Simulation summary

formula	space group	system	method	remark	295 K resistivity of a 5 nm-thick film [μΩ cm]	295 K resistivity of a 10 nm-thick film [μΩ cm]	295 K resistivity of a 20 nm-thick film [μΩ cm]
LuCu2	Imma, No. 74	(011) top surface, current along [100], single crystal with fully diffuse surfaces	r²SCAN + a Boltzmann size-effect model	not checked against measurements; its bulk resistivity comes from a calculation that missed its lab check	17.8	15.3	14.0